When LaGdO2 [I41/amd, No. 141] is calculated with r²SCAN, the maximum atomic magnetic moment μ_max is 6.94 μB, the magnetization is 0.00 T, the magnitude of the spin polarization at the Fermi level is 0.00 % and the ferromagnetic stabilization energy relative to the lowest competing magnetic order is -29.9 meV per magnetic atom.
We ran r²SCAN on the Ti3Al5(100) surface [Pmmm, No. 47] and found that its γ_surf is 1.85 J m-2.
When SrP [P-62m, No. 189] is calculated with derived from diffusion Monte Carlo on cohesion (with LDA's fixed nodes) and from the RPA on formation and cohesion (on r2SCAN's orbitals), the cohesive-energy deficit in the random-phase approximation (RPA) is 0.01 eV atom⁻¹.
We ran r2SCAN+rVV10 on the CuSbSe(201) surface [Pnma, No. 62] and found that its γ_surf is 0.50 J m-2.